First-principles data

formula; symmetry; case; method; remark; result
(101)-oriented alpha-cristobalite SiO2 with 4.9 Q3 Si-OH surface sites per nm²; -; "band of the Si-O stretch of OH bonded to Si (mixed with the bend of OH bonded to Si; motion of the slab's own bonds; 5 modes per cell) at the reacting site before the step Y-O-H* + HfCl4 → Y-O-HfCl3* + HCl (earlier: YCp3 binds at O-H and loses Cp as CpH, then H2O replaces the grafted group's Cp with OH, releasing CpH (twice)), 1.6 nm² surface cell"; PBEsol; "such values missed their lab check in r2SCAN+rVV10; one OH had gained or lost an atom beforehand, which the equation doesn't show"; intensity-weighted centroid of the harmonic frequencies 936 cm⁻¹
OH-terminated α-Al2O3(0001) with 5.1 terminal OH nm⁻² and 5.1 bridging OH nm⁻²; -; "band of the antisymmetric Al-O stretch of OH bonded to three Al (mixed with the bend of OH bonded to Al; motion of the slab's own bonds; 9 modes per cell), 1.4 nm² surface cell"; r2SCAN+rVV10; such values missed their lab check in r2SCAN+rVV10; "intensity-weighted centroid of the harmonic frequencies 630 cm⁻¹; harmonic freq. (deuterated, H → D) 625 cm⁻¹"
ZnSe; -; N–vacancy defect pair (N_{Se}–V_{Se}), charge -1, Cs symmetry, local vibrational mode: the 3rd highest of 4, mainly a stretch of Zn-N; r2SCAN; the structure may be metastable in r2SCAN; "harmonic vibrational frequency 510 cm⁻¹; vibrational wavenumber in the harmonic approximation using a cell with 64 sites and a single k point 512 cm⁻¹; harmonic vibrational frequency with the defect's ¹⁴N replaced by ¹⁵N 495 cm⁻¹"
2H-WSe2; -; Ta–H defect pair (Ta_{W}–H_{i}), 2H polytype, at the measured lattice, charge 0, C2v symmetry, local vibrational mode: the highest of 3; RPBE; -; harmonic vibrational frequency 1397 cm⁻¹
tungstenite (WS2); P63/mmc; Mo–H defect pair (Mo_{W}–H_{i}), 2H polytype, at the measured lattice, charge -1, Cs symmetry, local vibrational mode: the highest of 4, mainly a stretch of S-H; RPBE; rough, as the stretch pulls hard on its neighbours; harmonic vibrational frequency 1551 cm⁻¹
clean Ru(0001); -; band of the symmetric Ru-Al stretch of Al bonded to three Ru (one mode per cell) at the reacting site after the step AlMe2* → AlMe* + Me* (earlier: AlMe3 monomer dissociates at its bond to Me), 1.0 nm² surface cell; rev-vdW-DF2; "such values missed their lab check in r2SCAN+rVV10; one Me had left the Al atom beforehand, which the equation doesn't show; the product may have lower forms"; harmonic frequency 322 cm⁻¹
clean Mo(110); -; band of the umbrella of CH3 bonded to C (2 modes per cell) at the reacting site after the step AlMe2(OiPr) → AlMe(OiPr)* + Me*, 1.1 nm² surface cell; rev-vdW-DF2; "such values missed their lab check in r2SCAN+rVV10; the product may have lower forms"; intensity-weighted centroid of the harmonic frequencies 1357 cm⁻¹
Ge; -; B–Bi defect pair (B_{Ge}–Bi_{Ge}), at the measured lattice, charge 0, C3v symmetry, local vibrational mode: the 2nd highest of 2; HSE06; -; vibrational wavenumber in the harmonic approximation using a cell with 64 sites and a single k point 486 cm⁻¹